At the r2SCAN with semicore states level, a Zn atom (bonded to 4 O at 1.96 to 2.03 Å) in amorphous oxide of In and Zn in the atomic ratio 1:1 (pristine, quenched model 1) (remark: such values missed their lab check; a learned potential made the glass) shows a C_Q (e²qQ/h) of ⁶⁷Zn of 10.1 MHz.
According to LAK on r2SCAN geometries, a Zn atom (bonded to 4 O at 1.90 to 2.11 Å) in a-InGaZnO$_4$ (cooling rate 3 K/ps) (pristine, quenched model 1) (remark: such values missed their lab check; a learned potential made the glass) has a C_Q (e²qQ/h) of ⁶⁷Zn of 25.9 MHz.
According to LAK on r2SCAN geometries, a Zn atom (bonded to 4 O; 2.45 Å from the defect) at interstitial H (charge +1; as a hydroxyl; nearest metals Zn at 2.5 Å, Zn at 2.5 Å, In at 2.6 Å, Zn at 2.7 Å and In at 2.7 Å) in amorphous 1:1:4 indium-gallium-zinc oxide (remark: such values missed their lab check; a learned potential made the glass; includes a lasting rearrangement of the glass) has a C_Q (e²qQ/h) of ⁶⁷Zn of -15.7 MHz.
At the HSE06 on r2SCAN geometries level, a Zn atom (bonded to 4 O; 3.08 Å from the defect) at an O vacancy holding two H (charge 0; as two H on metals; the missing O was bonded to 3 In; nearest metals In at 2.0 Å, In at 2.2 Å, In at 2.3 Å, Ga at 3.0 Å and Zn at 3.1 Å) in amorphous 4:2:3 indium-gallium-zinc oxide (remark: such values missed their lab check; a learned potential made the glass) shows a C_Q (e²qQ/h) of ⁶⁷Zn of 24.8 MHz.
At the LAK on r2SCAN geometries level, a Zn atom (neighbours O at 1.91, 1.93 and 1.99 Å; H at 1.66 Å; nearest metal Zn at 2.74 Å; 1.66 Å from the defect) at an O vacancy holding one H (charge -1; as H on metal; the missing O was bonded to 2 In and 2 Zn; nearest metals Zn at 1.5 Å, Zn at 2.1 Å, In at 2.5 Å, In at 2.5 Å and In at 2.9 Å) in amorphous 2:1:1 indium-gallium-zinc oxide (remark: such values missed their lab check; a learned potential made the glass; it may ionize in a larger cell; metals trap two of the electrons, and in HSE06 such forms are almost never as stable as charge +1; includes a lasting rearrangement of the glass; the sign means little, as η is near 1) shows a C_Q (e²qQ/h) of ⁶⁷Zn of 6.5 MHz and an EFG asymmetry parameter η of 0.96.
At the HSE06 on r2SCAN geometries level, a Zn atom (bonded to 4 O; 3.98 Å from the defect) at interstitial H (charge -1; as H on metal; nearest metals Ga at 1.6 Å, Zn at 1.9 Å, Ga at 2.5 Å, Zn at 3.2 Å and Zn at 3.5 Å) in amorphous 1:3:6 indium-gallium-zinc oxide (remark: such values missed their lab check; a learned potential made the glass; usually not the lowest form at this charge; the sign means little, as η is near 1) shows a C_Q (e²qQ/h) of ⁶⁷Zn of 14.1 MHz.
According to LAK on r2SCAN geometries, a Zn atom (bonded to 4 O; 2.08 Å from the defect) at an O vacancy holding one H (charge -1; as H on metal; the missing O was bonded to 1 In and 3 Zn; nearest metals Zn at 1.5 Å, Zn at 2.0 Å, Zn at 2.1 Å, In at 2.1 Å and In at 3.5 Å) in amorphous oxide of In and Zn in the atomic ratio 1:3 (remark: such values missed their lab check; a learned potential made the glass; it may ionize in a larger cell; metals trap two of the electrons, and in HSE06 such forms are almost never as stable as charge +1; the sign means little, as η is near 1) has a C_Q (e²qQ/h) of ⁶⁷Zn of -30.1 MHz.
At the HSE06 on r2SCAN geometries level, a Zn atom (bonded to 4 O at 1.94 to 1.98 Å) (the lower in coupling of 2 such) in amorphous oxide of In and Zn in the atomic ratio 1:5 (pristine, quenched model 1) (remark: such values missed their lab check; a learned potential made the glass) shows a C_Q (e²qQ/h) of ⁶⁷Zn of -11.8 MHz.